| Crystal | Space group | Case | Method | Remark | Result |
|---|---|---|---|---|---|
| zinc-blende GeC | F-43m | - | r2SCAN | without LO-TO splitting | highest Γ-point phonon frequency 672 cm-1 |
| ordered Ba$_{0.5}$Ca$_{0.5}$TiO$_{3}$ | Fm$\bar{3}$m | (110) biaxial strain, ε$_{∥}$ = +3%, ε$_{⊥}$ = 0 | PBEsol | - | mean nearest-neighbour (NN) spacing 2.146 Å; min. Ca–1NN distance 2.765 Å; d$_{max}$ from Ca to its first coordination shell 2.848 Å |
| hexagonal close-packed Ag | - | (0001) in-plane biaxial strain of +3% | EAM (force field) | - | min. optical phonon freq. at Γ (imag. as negative) 84.17 cm-1 |
| ReWSe$_{4}$ | P$\bar{6}$m2 | - | LDA | - | D(E) averaged from about 0.2 eV below to about 0.2 eV above E$_{F}$ 0.586 states/eV per atom; maximum spin magnetic moment on a single atom 0.001 μB |